Calculations on the As(Si)-P(Si) complex in alpha-quartz SiO2 (P3221, #154) (charge +1, spin 1/2, about C1 symmetry, nucleus: O with 1 Si at 1.65 Å and 1 As at 1.78 Å, 1.78 Å from the atom with the most spin) with r2SCAN on HSE06 geometries (remark: this charge is never the stable one) yield a CQ(¹⁷O) of -6.21 MHz and a net spin within the atom's Voronoi cell of 0.235 electrons.
With PBEsol on HSE06 geometries, we obtain for an O vacancy with added 2 H (charge 0; 1.2 Å into the monoclinic HfO2 from the interface; nearest its centre are H at 0.8 Å, H at 1.1 Å and Hf at 1.8 Å) in a stack of monoclinic HfO2(001) on amorphous SiO2 (remark: atoms' shifts narrowly missed their lab check; one small model of the interface) a defect-induced initial-state Hf 4f core-level shift for one atom 1.8 Å from the defect center of 0.03 eV, a defect-induced initial-state Hf 4f core-level shift for one atom 2.0 Å from the defect center of 0.27 eV, a defect-induced initial-state O 1s core-level shift for one atom 2.7 Å from the defect center of 0.24 eV, a defect-induced initial-state Hf 4f core-level shift for one atom 2.8 Å from the defect center of -0.21 eV, a defect-induced chemical shift of the oxygen 1s binding energy (initial state, one atom, lower-valued of 2 environments at 2.8 Å from the defect centre) of 0.01 eV and an initial-state contribution to the defect-induced O 1s binding-energy shift ΔEB of an individual atom 2.8 Å from the defect center (algebraically higher of 2 distinct shifts at that distance) of 0.11 eV.
Calculations on RuCp2 adsorbed on Si(110), with one H on each top Si atom (coverage 0.80 per nm², intact) with r2SCAN+rVV10 yield a deformation energy of the substrate of 0.00 eV, an adsorbate contribution to the deformation energy of 0.00 eV, an interaction energy between the deformed adsorbate and the deformed surface of -0.39 eV and an adsorption energy contribution from nonlocal vdW correlation of -0.32 eV.
With r2SCAN+rVV10, we obtain for the reaction Ca-O + H2O → Ca-OH + H-O of one molecule with one Ca-O bond in amorphous CaMgSi2O6 (at one 2.24 Å bond picked for a low transition state, with the attacked Ca bonded to 5 O, and the leaving O to 1 Si, 1 Mg and 1 Ca at angles of 99° and 107° to the bond) (remark: this method missed its lab check on reaction energies; a learned potential made the glass; other bonds change too; the search is unsure in glasses with a metal; the attacked bond doesn't fully break) a Gibbs free energy of reaction at 25 °C with each gas at 1 bar of -0.44 eV, a Gibbs free energy of reaction at 400 °C with each gas at 1 bar of 0.22 eV and a Gibbs free energy of reaction at 900 °C with each gas at 1 bar of 1.06 eV.
Calculations on a substrate-free layer, 1.17 nm thick, parallel to the (10-10) plane of hexagonal Ru (P63/mmc, #194) (10 atomic layers, both faces Ru-terminated and cut 0.78 Å above the next layer, with 8.7 O atoms/nm² adsorbed in an ordered layer on the top face) with r2SCAN (remark: magnetic here, unlike the bulk, perhaps spuriously; functionals differ widely on its moments) yield a max. site magnetic moment of 0.42 μ_B, a lowest signed atom-resolved magnetic moment (positive along the largest moment) of -0.02 μ_B and a sum of local magnetic moments per 11-atom cell of 0.45 μ_B.
Calculations on an isolated neutral Zr–Tl atom pair (lowest electronic state found, spin-unrestricted) with scalar-relativistic Hartree-Fock (remark: unlike r2SCAN's) yield a net number of unpaired electrons at 0.4 Å of 5, a net number of unpaired electrons at 0.8 Å of 5, a net number of unpaired electrons at 0.9 Å of 5, a net number of unpaired electrons at 1 Å of 5, a net number of unpaired electrons at 1.1 Å of 5 and a net number of unpaired electrons at 1.2 Å of 5.
With r2SCAN + T-matrix and Boltzmann transport, we obtain for Si(Ga) in corundum-type Ga2O3 (charge +1, no free-carrier scattering, averaged over directions) (remark: this method missed its lab check on dopants that give free carriers; the defect's scattering is probably a little low) a concentration of defects at which the phonon thermal conductivity at 300 K falls by 10% of 1.8e+20 cm⁻³.
Calculations on gaseous CF2CHO with ωB97M-V//ωB97X-D3(BJ) (remark: not checked against measurements) yield an adiabatic electron affinity Eea of 1.66 eV.
Calculations on a Zn atom (bonded to 4 O; 3.63 Å from the defect) at an O vacancy holding one H (charge -1; as H on metal; the missing O was bonded to 1 Ga and 2 Zn; nearest metals Ga at 1.6 Å, Zn at 2.4 Å, Zn at 2.8 Å, Zn at 3.3 Å and Ga at 3.3 Å) in low-density amorphous InGaZnO4 (5.53 g/cm³) with r2SCAN (remark: such values missed their lab check; a learned potential made the glass; metals trap two of the electrons, and in HSE06 such forms are almost never as stable as charge +1) yield a ⁶⁷Zn quadrupole coupling constant (C_Q) of 23.8 MHz and an EFG tensor asymmetry of 0.81.
Calculations on the reaction Hf(NMe2)4 → HfC8H24N4(H)* (in which the surface's O-H bond parts, with what it took from the surface in brackets; Hf(NMe2)4 = tetrakis(dimethylamido)hafnium) at a full inhibitor layer of methoxytrimethylsilane (bound by SiMe3(OMe) + H* → SiC3H9* + CH4O; 2.5 per nm²) on amorphous HfO2 with 6.7 OH per nm² (1.19 nm² cell) with ωB97M-V//r2SCAN+rVV10 (remark: not checked against measurements; an unconfirmed saddle; one patch of a glass that a learned potential made) yield a ΔE‡ relative to the separated reactants of -0.62 eV, a reaction barrier from the adsorbed state of 0.43 eV and a ΔETS = ETS(with inhibitor) − ETS(without inhibitor), best site on each surface of 2.02 eV.
With r2SCAN-D4//PBE0-D3(BJ), we obtain for the gas-phase reaction Si(GeH3)(NMe2)3 → Si(NMe2)3 + GeH3 a bond dissociation enthalpy at 298 K of 287.8 kJ mol⁻¹.
With r2SCAN+rVV10, we obtain for a shorted capacitor of wurtzite Al0.67Sc0.33N (0001) between Si-ended NiSi2(111) electrodes (8 cation planes thick, ordered alloy with zigzag chains of the rarer cation, fluorite-type NiSi2 strained to fit the film, abrupt single-domain model, polarized from bottom to top, with one N moved from the film's outermost layer into the electrode at the top interface, one per 83 Å², neutral cell) (remark: not checked against measurements) a Bader electron transfer from the defect to the bottom electrode atoms of -0.11, a net electrons gained by the top electrode's host atoms from the defect (QTAIM) of -0.65, a Bader charge of the moved N of -2.18 e and a depth of the moved N past the electrode's first metal plane of 2.55 Å.
Calculations on the reaction Ti(N(CH3)2)2Cl2* → Ti(N(CH3)2)2Cl* + Cl* on Al-terminated γ-TiAl(110) with rev-vdW-DF2 (remark: this method missed its lab check) yield an activation energy from the adsorbed reactant of 0.56 eV and an ETS relative to the gas-phase reactant of -1.76 eV.
Calculations on C(Mo) in 2H-MoSe2 with DD-RSH-CAM yield a highest stable charge q of 1 e.
With DD-r2SCAN + one-dimensional multiphonon theory with HSE06 coupling, we obtain for Ag(i) in 4H-SiC (P63mc, #186) (net spin 1 μB at charge +2 and 0 μB at charge +1, in a metastable form at charge +1) (remark: from an extrapolated curve; such values missed their lab check badly, and real capture can be far faster) a hole capture cross-section σp at 300 K via direct multiphonon emission, defect charge q = +1 before capture of 1.9e-18 cm².
With transition-state theory on optB88-vdW//r2SCAN+rVV10, we obtain for the reaction MoCl5 → MoCl4* + Cl* at a full inhibitor layer of pyridine (bound by pyridine → C5H4N* + ½ H2; 4.6 per nm²) on bare (110) face of molybdenum (1.54 nm² cell, gas at 10 Pa) (remark: not checked against measurements; each molecule is taken to wait as the bound ion; the adsorbed precursor is ionized, so this holds only at about one per cell; with estimated vibrations) a log10 of the forward rate per site in s⁻¹ at 400 °C, ignoring the reverse reaction of 4.1.
Calculations on Ti_Al substitution at the Σ5 (210)[001] STGB in Cu3Au-type Al3Sc (0.89 solute atoms per nm²) with r2SCAN (remark: not checked against measurements) yield an energy of segregation from the same kind of site in bulk Al3Sc to the most stable site (negative if bound) of -0.51 eV.
Calculations on a single Pt adatom on a free monolayer of MoS2, with one top S in 16 missing (unreacted with the surface) with PBEsol (remark: the same calculation in r2SCAN+rVV10 missed its lab check; the program warned about an electronic state) yield a binding energy relative to the free atom (positive = bound) of 6.13 eV.
Calculations on non-polar orthorhombic (Pbcn) HfO2 with N on 3.12% of the anion sites and compensating vacancies on 1.56% of the O sites (stress-free, Hf32O61N2 cell) with r2SCAN (remark: not checked against measurements) yield an energy difference from the polar Pca2_1 phase, E − E(Pca2_1) of 50.8 meV per formula unit.
With r2SCAN+rVV10, we obtain for a top La atom (originally bonded to 9 F) carrying 2 Me2amd (the surface has 2 F fewer; Me2amd = N,N'-dimethylacetamidinate) on (0001) LaF3 surface (1.33 nm² cell) (remark: a state may be metastable) a net Bader charge on the La atom of 2.34 e, a total ligand charge by Bader partitioning of -1.34 e, an outward movement of the La atom of 0.17 angstrom, a shortest bond distance from the La atom to the surface of 2.40 angstrom and a number of unbroken bonds between the La atom and the surface of 8.
With r2SCAN+rVV10//rev-vdW-DF2, we obtain for IrH(CO)3* → Ir(CO)3* + H* on Ir(111) (remark: this method puts whole depositions too far uphill) a reaction energy with each species adsorbed separately of -0.14 eV.
Calculations on O-site N in amorphous Ga-Zn mixed oxide ([Ga]:[Zn] = 2:1) (at an O site originally bonded to Ga at 1.84 Å, Ga at 1.88 Å, Zn at 1.96 Å) with r2SCAN (remark: a learned potential made the glass; not checked against measurements, and a related check on crystals missed; one site in one model) yield an energy of reaction of ½N2 with the oxygen vacancy of charge 0 to give a filled site of charge -1 (Fermi level at the bottom of the conduction band, negative if energetically favourable) of -0.63 eV and an energy of reaction of ½N2 with the oxygen vacancy of charge +2 to give a filled site of charge -1 (Fermi level at the bottom of the conduction band, negative if energetically favourable) of -1.23 eV.
Calculations on O-vacancy defect near the interface of an amorphous ZrO2 film on amorphous Al2O3 (0.9 Å into the amorphous Al2O3 from interface 1, at a site bonded to 2 Al + 1 Zr) with HSE06 (remark: one site in one model) yield a spin-only total magnetic moment of the supercell, charge state +2 of 0.00 μ_B and a shortest Al-Zr distance across the vacancy in charge state +2 of 4.57 angstrom.
With LAK on r2SCAN geometries, we obtain for an In atom (bonded to 4 O; to 6 O without the defect; 2.52 Å from the defect) at interstitial H (charge -1; as a hydroxyl; nearest metals Zn at 2.4 Å, Zn at 2.5 Å, In at 2.5 Å, Zn at 2.5 Å and In at 2.9 Å) in amorphous In-Ga-Zn-O (In:Ga:Zn = 5:1:6) (remark: such values missed their lab check, which had only other elements; a learned potential made the glass; metals trap two of the electrons, and in HSE06 such forms are almost never as stable as charge +1; includes a lasting rearrangement of the glass) an indium-115 quadrupolar coupling C_Q of 211 MHz.